Simulation summary

PET-OMat-S (machine-learned potential) gives the (1 0 0) face of ordered AlP0.6As0.4 in Imm2, no. 44 (t_film = 5.9 Å) a specific surface energy of 0.85 J m-2.
EAM (force field) predicts that the (10-11) face of NiCu4 in R-3m, no. 166 (t_film = 6.5 Å) has a specific surface energy of 2.35 J m-2.
MACE-MPA-0 (machine-learned potential) predicts that the (1 0 0) face of rutile iridium oxide (t_film = 9.0 Å) has a specific surface energy of 1.73 J m-2.
MACE-MPA-0+D3(BJ) (machine-learned potential) predicts that the (1 1 0) face of ZrSnS4 in Imma, no. 74 (t_film = 10.2 Å) has a specific surface energy of 0.61 J m-2.
LDA gives the (1 0 0) face of ZrGeTe in P4/nmm, no. 129 (t_film = 7.8 Å) (remark: doubtful: it includes the strain energy of another functional's geometry) a specific surface energy of 1.43 J m-2.
PBEsol predicts that the (11-20) face of Al2GaP2As in P3m1, no. 156 (t_film = 7.9 Å) (remark: doubtful: it includes the strain energy of another functional's geometry) has a specific surface energy of 0.86 J m-2.
r²SCAN predicts that the (0 1 0) face of NbSn2 in Fddd, no. 70 (t_film = 4.9 Å) (remark: doubtful: it includes the strain energy of another functional's geometry) has a specific surface energy of 1.07 J m-2.
PBEsol predicts that the (11-20) surface of La2Au2SnAs in P-6m2 (9.4 Å film) (remark: doubtful: it includes the strain energy of another functional's geometry) has a specific surface energy of 1.07 J m-2.
PBEsol gives the (0 0 1) face of marcasite-type nickel diarsenide (t_film = 5.4 Å) a specific surface energy of 1.30 J m-2.
EAM (force field) predicts that the (0 0 1) face of Ni3Al4 in C2/m, no. 12 (t_film = 13.5 Å) has a specific surface energy of 1.64 J m-2.
r2SCAN+rVV10 gives the (1 0 0) face of ordered W0.8Mo0.2 in C2/m, no. 12 (t_film = 19.3 Å) (remark: doubtful: it includes the strain energy of another functional's geometry) a specific surface energy of 4.08 J m-2.
PBE gives the (100) surface of tetragonal YOCl in P4/nmm (3.9 Å film) a specific surface energy of 0.29 J m-2.
PBEsol predicts that the (1 0 0) face of WGeSi in Cmcm, no. 63 (t_film = 9.2 Å) has a specific surface energy of 2.18 J m-2.
revPBE gives the (11-20) face of dinickel germanide (Ni2Ge) in P63/mmc, no. 194 (t_film = 7.9 Å) a specific surface energy of 1.29 J m-2.
PBE gives the (1 0 0) face of ordered Zr0.5Ti0.5Si in P21/m, no. 11 (t_film = 15.4 Å) (remark: doubtful: it includes the strain energy of another functional's geometry) a specific surface energy of 1.79 J m-2.
MACE-MPA-0 (machine-learned potential) predicts that the (0 0 1) face of lutetium tantalate (LuTaO4) in P2/c, no. 13 (t_film = 7.9 Å) has a specific surface energy of 1.34 J m-2.